{"compound": "freestanding (110)-oriented Hf0.5Zr0.5O2 thin film 8 cation layers thick, cut from the ferroelectric orthorhombic Pca2_1 phase", "system": "polar axis c, Hf and Zr in alternate planes, with 3 H2O taken up on each face per 37 Å² cell", "method": "PBEsol on r2SCAN+rVV10 geometries", "remark": "not checked against measurements; sensitive to the arrangement of H", "magnitude of the vacuum-level offset between the two faces [eV]": 0.01}
{"compound": "clean TiN(100) surface", "system": "surface Ti atom (bonded to 5 N, and to Si of the adsorbate; level with the adsorbate-free surface's top heavy atom) beside reacted SiH2Cl2 (split into ClH2Si (on Ti) and Cl (on Ti)), coverage 0.86 per nm²", "method": "r2SCAN ΔSCF on r2SCAN+rVV10 geometries", "remark": "its lab check passed, but had no case like this; other products may be lower", "Ti 2p3/2 binding energy shift relative to the substrate peak [eV]": 0.08, "initial-state component of the Ti 2p3/2 binding energy shift with respect to the substrate line [eV]": 0.03, "relaxation contribution to the Ti 2p3/2 chemical shift with respect to the substrate peak [eV]": 0.05}
{"compound": "zinc blende InAs", "space_group": "F-43m, #216", "system": "Si_As, in the growth that favours it most, with chemical potentials relative to the elements of 0 eV for Si and -0.72 eV for As", "method": "r2SCAN+rVV10 with HSE06 band edges + a hydrogenic model with r2SCAN's band mass", "remark": "not checked against measurements", "formation energy E_f of the defect with charge 0 for a Fermi level at the top of the valence band [eV]": 1.28}
{"compound": "α-GaN", "system": "F_N, charge +1, spin 1/2, about Cs symmetry, nucleus: N with 4 Ga at 1.94 to 1.95 Å, 1.95 Å from the atom with the most spin, mean of 2 alike", "method": "HSE06", "remark": "this charge is never the stable one", "p-orbital spin population in the atom's PAW sphere [electrons]": 0.034}